1. tetragonal Hf2SiPTe2 (P-4m2, tetragonal): HSE06+D3(BJ) near-Fermi-level density of states (DOS, window half-width ≈ 0.2 eV) 0.177 states/eV per atom, arithmetic mean of the Voigt and Reuss shear moduli 52.63 GPa, modulus of elasticity (Hill average) 126.3 GPa, elastic modulus C11 192.5 GPa, elastic modulus C12 45.86 GPa, elastic modulus C13 38.81 GPa
2. tetragonal ScTiCuGa (P4mm, tetragonal): LAK near-Fermi-level density of states (DOS, window half-width ≈ 0.2 eV) 0.856 states/eV per atom, ⟨vF⟩ 1.909 10⁵ m/s
3. HfMo3C2N2 (P-3m1), on the lattice of NbMo3C2N2: PBEsol near-Fermi-level density of states (DOS, window half-width ≈ 0.2 eV) 0.232 states/eV per atom
4. hexagonal SrAgP (P-6m2, hexagonal): HSE06 near-Fermi-level density of states (DOS, window half-width ≈ 0.2 eV) 0.047 states/eV per atom
5. tetragonal Pd2Si (I4/mmm, tetragonal): LDA near-Fermi-level density of states (DOS, window half-width ≈ 0.2 eV) 0.323 states/eV per atom, ⟨vF⟩ 8.403 10⁵ m/s
6. Zn2Al7 (P-31m): HISS (remark: doubtful) near-Fermi-level density of states (DOS, window half-width ≈ 0.2 eV) 0.296 states/eV per atom
7. tetragonal VMnGa (I4mm, tetragonal), at the lattice parameters of VMnAl: LAK near-Fermi-level density of states (DOS, window half-width ≈ 0.2 eV) 0.888 states/eV per atom, ⟨vF⟩ 2.633 10⁵ m/s
8. trigonal Ta3RuVN5 (P3m1, trigonal): HSE06 near-Fermi-level density of states (DOS, window half-width ≈ 0.2 eV) 0.247 states/eV per atom
9. trigonal Mo3Se4Te2 (P-3m1, trigonal): PBEsol near-Fermi-level density of states (DOS, window half-width ≈ 0.2 eV) 0.333 states/eV per atom
10. Ni5SbTe2 (I4/mmm): rev-vdW-DF2 near-Fermi-level density of states (DOS, window half-width ≈ 0.2 eV) 0.708 states/eV per atom
11. tetragonal Ca4ZnIn (P4/mmm, tetragonal): MS0 near-Fermi-level density of states (DOS, window half-width ≈ 0.2 eV) 0.691 states/eV per atom
12. CoNi5 (P4/mmm): mBEEF near-Fermi-level density of states (DOS, window half-width ≈ 0.2 eV) 0.998 states/eV per atom, spin polarisation near the Fermi level -74.27 %, maximum site-projected spin moment 1.928 μ_B
13. orthorhombic Hf2Sn (Cmmm, orthorhombic): HSE06 near-Fermi-level density of states (DOS, window half-width ≈ 0.2 eV) 0.492 states/eV per atom, arithmetic mean of the Voigt and Reuss shear moduli 55.93 GPa, modulus of elasticity (Hill average) 144.4 GPa, VRH Poisson's ratio 0.291, longitudinal sound speed in the polycrystalline material 3.950 km s⁻¹, transverse acoustic velocity vT in polycrystalline form 2.144 km s⁻¹
14. Mg3SnS4 (P4/mmm): WC near-Fermi-level density of states (DOS, window half-width ≈ 0.2 eV) 0.022 states/eV per atom
15. W4GaGeC2 (P-6m2), on the lattice of V4GaGeC2: PBEsol near-Fermi-level density of states (DOS, window half-width ≈ 0.2 eV) 0.467 states/eV per atom
16. trigonal BaSi2 (P-3m1), at 6 GPa: r2SCAN near-Fermi-level density of states (DOS, window half-width ≈ 0.2 eV) 0.352 states/eV per atom, ⟨vF⟩ 6.007 10⁵ m/s, free-carrier plasma energy averaged over all directions 4.206 eV, intraband plasma frequency ωp (E ∥ ab) 4.545 eV, c-axis Drude plasma frequency 3.428 eV, orientation-averaged ρλ product 20.07 10⁻¹⁶ Ω m²